Simulation summary

compound & symmetry & case & theory & remark & result \\
\hline
LaRu$_{2}$Ga$_{2}$B & P4/mmm & - & DFT-r2SCAN & - & formation energy -0.68 eV per atom \\
Mg$_{5}$CdZn$_{4}$Sn$_{2}$ & I4/mmm & - & HISS & - & volume 19.9 Å³ per atom \\
In$_{2}$Ga$_{2}$Se$_{3}$Te & Cm & - & DFT-r2SCAN & doubtful: it includes the strain energy of another functional's geometry & formation energy -0.61 eV per atom \\
HfTaNb & Imma & - & DFT-PBEsol & - & volume 19.3 Å³ per atom \\
GaPS2Se2 & P1 & on the lattice of AlPS2Se2 & DFT-r2SCAN & - & calculated smallest direct gap 2.665 eV \\
NbRhNi$_{2}$ & P4/mmm & - & DFT-PBEsol & - & elastic Debye temperature 490.2 K \\
In$_{2}$ZrF$_{6}$ & P$\bar{3}$m1 & -3.6% (0001) biaxial strain, out-of-plane dimension fixed & rVV10 & without LO-TO splitting & highest zone-center phonon frequency 555 cm⁻¹ \\
Cs$_{2}$K$_{2}$ZnP$_{2}$ & R$\bar{3}$m & - & DFT-r2SCAN & - & lowest optical phonon at the zone centre (negative if imaginary) 40.03 cm⁻¹ \\
TiTaWAl & P4mm & - & PET-OMAD-S (machine-learned potential) & - & volume 16.2 Å³ per atom \\
Ti$_{2}$VRh$_{9}$ & P$\bar{3}$m1 & - & revTPSS & - & calculated band gap 0.00 eV \\
NbRu & Cmmm & - & r²SCAN+SOC & - & density of states within about 0.2 eV of the Fermi level 0.971 states/eV per atom; mean Fermi velocity 4.260 10⁵ m/s \\
Ta$_{3}$Ru & Pm$\bar{3}$n & - & DFT-r2SCAN & - & density of states within about 0.2 eV of the Fermi level 0.602 states/eV per atom \\
CdZn$_{4}$S$_{2}$Te$_{3}$ & R3m & - & rVV10+U & - & hole mass (harmonic mean over directions) 0.195 m_e \\
Mg$_{2}$HgZn$_{2}$S$_{5}$ & R3m & - & DFT-PBEsol & - & lowest optical phonon at the zone centre (negative if imaginary) 22.73 cm⁻¹ \\
Ag3VTe4 & P-43m & -1% biaxial strain in the (110) plane & DFT-PBEsol & - & lowest optical phonon at the zone centre (negative if imaginary) 34.82 cm⁻¹ \\
Ca$_{3}$InN & Pm$\bar{3}$m & - & DFT-PBEsol & - & lowest optical phonon at the zone centre (negative if imaginary) 107.2 cm⁻¹; electrons' mean free path at 300 K 5.920 nm \\